Calculated properties

According to r²SCAN+rVV10, non-crystalline Al2O3-HfO2 (27.6 mol% HfO2, balance Al2O3) (remark: a learned potential made the glass) has a mean Z*_Al of 2.82 e, a mean Z*_Hf of 4.46 e and a mean Z*_O of -1.96 e.
According to r²SCAN+rVV10, amorphous Sn54Zn46 oxide (remark: a learned potential made the glass) has a mean Z*_O of -2.08 e, a mean Z*_Sn of 4.04 e and a mean Z*_Zn of 2.20 e.